ωB97M(2)//PBE0-D3(BJ) predicts that the gas-phase reaction NH2I → NHI + H (remark: not checked against measurements) has a bond dissociation enthalpy (BDE) at 298 K of 399.1 kJ/mol.
r2SCAN-D4//PBE0-D3(BJ) predicts that the gas-phase reaction Hf(OMe)4(py) → Hf(OMe)4 + pyridine (py: pyridine) (remark: not checked against measurements) has a bond dissociation enthalpy (BDE) at 298 K of 65.6 kJ/mol.
ωB97M-V//PBE0-D3(BJ) gives the gas-phase reaction Zr(NMe2)3(OH) → Zr(NMe2)3 + OH (remark: not checked against measurements) a bond dissociation enthalpy (BDE) at 298 K of 534.5 kJ/mol, a reaction free energy at 298 K and 1 bar of 498 kJ/mol, a reaction free energy at 500 K and 1 bar of 472 kJ/mol and a reaction free energy at 700 K and 1 bar of 447 kJ/mol.
CCSD(T)//PBE0-D3(BJ) predicts that the gas-phase reaction MoF5(NEt2) → MoF5 + NEt2 (remark: not checked against measurements) has a bond dissociation enthalpy (BDE) at 298 K of 227.5 kJ/mol.